First-principles data

Q: What does LDA give for Pb₄S₃Se (Cmmm)?
A: The average volume per atom is 25 Å^3/atom.